MgLi2SiTe4 (space group I-42m, #121), uniaxially strained by -2% along [100]; r2SCAN; volume: 30 Å³ per atom